Computed values

Compound, Symmetry, Theory, Formation enthalpy [eV atom⁻¹]
NaZn2Cl5, P21, r2SCAN+rVV10, -1.56
CoSrGe, P4/nmm, r2SCAN+rVV10, -0.36
Cs2SnH2F4, C2/m, r2SCAN+rVV10, -2.08
SnSrS₃, Pnma, r²SCAN, -1.30
Nb₂KO₅, I4₁/amd, r²SCAN, -2.74
La₃Po₄, I-43d, r2SCAN+rVV10, -1.54
RuTcY₂I, P6₃mc, r2SCAN+rVV10, -0.60
Pd₂Li₄As, R-3m, r²SCAN, -0.46